Calculated properties

r²SCAN on HSE06 geometries predicts that the Mg_Hf–Cu_i pair in m-hafnium dioxide (charge 0, spin 1/2, about C1 symmetry, nucleus: Cu with 4 O at 1.90 to 1.95 Å, 1 Mg at 2.46 Å and 1 Hf at 2.65 Å, part of the defect and with the most spin) (remark: transition-metal guests' couplings missed their lab check; the orbital term is left out, and may be large) has an axial ⁶³Cu hyperfine coupling b (A∥ = a + 2b) of -233 MHz.
r²SCAN on HSE06 geometries gives the C_O–Cu_i pair in alpha-quartz silicon(IV) oxide (P3221) (charge +2, spin 1/2, about C1 symmetry, nucleus: Cu with 2 O at 1.86 to 1.89 Å and 1 C at 2.11 Å, part of the defect, 2.11 Å from the atom with the most spin) (remark: transition-metal guests' couplings missed their lab check; may be spin-contaminated; the orbital term is left out, and may be large) an axial ⁶³Cu hyperfine coupling b (A∥ = a + 2b) of -79.2 MHz.